DFT results

We ran DFT-LDA on LiOsO3 (space group R-3c) and found that its density of states within about 0.4 eV of the Fermi level is 0.534 states/eV per atom.

We ran WC on TaVNbWO<sub>8</sub> (space group No. 44) (remark: doubtful: it includes the strain energy of another functional's geometry) and found that its energy of formation is -2.53 eV/atom.